DFT results

Fm-3m Au(110) on I4122 CdAs2(110) by r2SCAN+rVV10 with HSE06 band edges (remark: this method failed a lab check: a barrier's change between two metals on one substrate) => electron barrier 0.287 eV, hole barrier 0.622 eV
I4/mmm TiH2(101) on top of Pmc2_1 ScAlN2(010) [wurtzite (10-10)] by r2SCAN+rVV10 with HSE06 band edges (remark: this method failed a lab check: a barrier's change between two metals on one substrate) => electron barrier 1.71 eV, hole barrier 2.50 eV